DFT results

At the LAK on r²SCAN geometries level, an O atom (bonded to 1 In, 1 Ga and 1 Zn; 2.19 Å from the defect) at interstitial H (charge -1; as H on metal; nearest metals Zn at 1.7 Å, In at 1.9 Å, Zn at 2.5 Å, Ga at 3.0 Å and In at 3.1 Å) in a-In–Ga–Zn–O with cation ratio In:Ga:Zn = 3:1:1 (remark: such values missed their lab check; a learned potential made the glass; usually not the lowest form at this charge) shows a quadrupole coupling C_Q of ¹⁷O of 4.91 MHz.
According to r²SCAN+rVV10//rev-vdW-DF2, Ta(CO) adsorbed on the N-terminated (10-11) surface of ε-TaN (remark: the same calculation in rev-vdW-DF2 missed its lab check) has a formation energy (against Ta(s), CH4(g), H2O(g) and H2(g)) of 1.41 eV.
According to r²SCAN, Cr migration by the interstitial mechanism in C [Fd-3m] (path: the lowest for long-range travel, charge 0) has a migration barrier of 3.21 eV.
According to harmonic transition-state theory on RPBE//rev-vdW-DF2, the surface step NH3* + F* → NH2* + HF* on the (0001) face of ruthenium has a log10 of the backward rate constant in s⁻¹ (300 °C, per site at unit coverages) of 9.6.